DFT results

Crystal, Symmetry, Case, Theory, Remark, Result, experiment
SrCu2Ga, R-3m, "(10-14) surface, ending in Cu over SrGa", DFT-r2SCAN, -, work function 3.17 eV, -
CuAl2-type NiTa₂, -, "neutral V_Ni, Ni-rich limit", DFT-r2SCAN, -, unrelaxed formation energy 2.97 eV; change of net moment 0.0 μB, -
Ag₂GaInTe₄, #121, "(102) surface, terminated by Ag2GaInTe4 over Ag2GaInTe4", r2SCAN+rVV10, -, outer atoms move out from slab middle (Ag) -0.66 Å; outer atoms move out from slab middle (Ga) -0.67 Å; outer atoms move out from slab middle (In) -0.72 Å, -
monoclinic O₂Zr, -, Ni_Zr, r2SCAN with HSE06 band edges, -, zero phonon line (electron capture at charge -1) 3.33 eV; relaxation energy (electron capture at charge -1) 1.02 eV; mean phonon energy (electron capture at charge -1) 69 meV; lower bound on the Huang Rhys factor (electron capture at charge -1) 14.7; classical barrier to nonradiative capture (electron capture at charge -1) 1.32 eV; emission peak if radiative (electron capture at charge -1) 2.31 eV, -
SiSe2, I4/mcm, -, r2SCAN+rVV10 with HSE06 band edges, -, p type limit above valence band -1.07 eV, -
Pr₂(HPO₃)₃·H₂O, #14, "Mg_Pr, Wyckoff 4e, x = 0.32, y = 0.08, z = 0.27, equilibrated with the competing phases the compound would decompose into", r2SCAN with HSE06 band edges, further charges may be stable, formation energy with Fermi level in mid gap 1.39 eV, -
CaO₆V₄, #63, -, DFT-r2SCAN, -, nearest neighbours (V–O) 1.92 Å; nearest neighbours (Ca–O) 2.30 Å, -
CdTe, -, "hafnium diffusing interstitially, q = +4", DFT-r2SCAN, -, migration barrier (in all three dimensions) 1.72 eV, -
CuSbTe₃, #11, -, r2SCAN+rVV10, -, layer work function 4.32 eV; layer thickness between outermost nuclei 3.31 Å; layer spacing in the crystal 6.05 Å; shortest contact between layers 3.45 Å, -
Ca₅Ga₃, #140, "(110) surface, terminated by a half-occupied layer of Ca₂Ga₂ over 2 Ca", DFT-r2SCAN, -, work function 2.73 eV, -
MnO₄Ti₂, #88, -, r2SCAN+U, -, nearest neighbours (Ti–O) 2.00 Å; nearest neighbours (Mn–O) 2.06 Å, -
rutile SnO2, P42/mnm, "(101) surface, ending in O over Sn, from the bulk band edges", DFT-r2SCAN, -, electron affinity 5.99 eV, "SnO2 (rutile, P42/mnm): electron affinity 4.5 eV (approximate, from conduction band minimum versus vacuum)"
EuPd₂Sb₂, #129, "(001) surface, terminated by Pd over 2 Sb", DFT-r2SCAN, -, work function 4.34 eV, -
Ba₇Ge₆, #62, "(001) surface, terminated by 2 Ba (out of 6 Ba) over 4 Ba (out of 6 Ba), Ge, Ge and BaGe₄", DFT-r2SCAN, -, surface energy 0.75 J/m2, -
O₉Ru₂Sr₃, #2, "(110) surface, terminated by O over Sr₂O₄, O and 2 O, from the bulk band edges", DFT-HSE06, -, ionization energy 6.01 eV, -
NbWSeS3, Pm, -, r2SCAN+rVV10, -, exfoliation energy 24.3 meV/Å²; exfoliation energy 76 meV/atom; exfoliation energy from a better stacking 24.7 meV/Å²; layer states at Fermi level 0.39 per eV per atom; layer step in vacuum level 0.26 eV, -
Sr2ZnPdO5, Cmc21, Zn on Pd's site, r2SCAN with HSE06 band edges, further charges may be stable, transition level above valence band (-1/-2) 0.77 eV; transition level below conduction band (-1/-2) 1.15 eV, -
CdSSe₄Zn₄, #44, "V_Se, crystallographic site 4d, (x, y, z) = (0, 0.3, 0.27)", r2SCAN with HSE06 band edges, further charges may be stable, zero phonon line (electron capture at charge +1) 1.29 eV; relaxation energy (electron capture at charge +1) 1.19 eV; mean phonon energy (electron capture at charge +1) 10 meV; lower bound on the Huang Rhys factor (electron capture at charge +1) 120.6; classical barrier to nonradiative capture (electron capture at charge +1) 0.00 eV, -
hexagonal La₂O₃, -, Ge_La–Hf_La pair, PBE0, -, binding energy (positive if they attract) (Ge_La(+1) + Hf_La(+1) → Ge_La–Hf_La(+2)) 0.33 eV, -
cubic Laves phase Ni₂Zr, -, "neutral V_Zr, Zr-rich limit", DFT-r2SCAN, -, defect formation energy -1.20 eV, -
Br₂Cr, #12, "(100) surface, terminated by Br over Cr", r2SCAN+U+rVV10, -, calculated gap at face 1.62 eV, -
LaSi, #63, "(010) surface, terminated by La over 2 Si", DFT-r2SCAN, -, surface energy 0.90 J/m2, -
Au₂RhZn₃, #123, "(001) surface, terminated by a half-occupied layer of Zn over Au, Zn and Rh", DFT-r2SCAN, -, outer atoms move out from slab middle (Zn) -0.39 Å, -
yuanjiangite (AuSn), -, "(101̄0) surface, terminated by Sn over 2 Au", DFT-r2SCAN, -, tensile surface stress averaged over directions -0.3 N/m, -